Calculated properties

formula	space group	theory	calculated energy gap [eV]
KRbZrCl₄Br₂	I-4, No. 82	mTASK	4.75